Computed values

r2SCAN predicts that ZrCrRuAl (F-43m, No. 216) has a total magnetic moment per atom of 0.75 μB/atom. r2SCAN predicts that ordered Ca2In0.5Ga0.5 (C2/c, No. 15) has a total magnetic moment per atom of 0.10 μB/atom. r2SCAN predicts that YZrCo2 (Amm2, No. 38) has a total magnetic moment per atom of 0.00 μB/atom. r2SCAN gives Ti4Co5Cu (P4/mmm, No. 123) a total magnetic moment per atom of 0.00 μB/atom.